First-principles data

1. unsupported 8-cation-layer (110) slab cleaved from ferroelectric o-ZrO₂ (Pca21), c-axis polarization, 3 H₂O added to each side of the slab, in-plane cell area 37 Å²: LDA on r2SCAN+rVV10 geometries (remark: not checked against measurements) excess energy over the bulk monoclinic (P21/c) polymorph and free H₂O molecules at 0 K -164.4 meV per cation, E(parent bulk) − E(monoclinic P21/c bulk) 40.1 meV per cation
2. free-standing (111) slab of monoclinic (P21/c) Hf₀.₅Zr₀.₅O₂ with 8 cation layers, cations ordered in alternating Hf and Zr planes, 4 H₂O per surface, in-plane cell area 49 Å²: PBEsol on r2SCAN+rVV10 geometries (remark: not checked against measurements) excess energy over the bulk monoclinic (P21/c) polymorph and free H₂O molecules at 0 K -45.1 meV per cation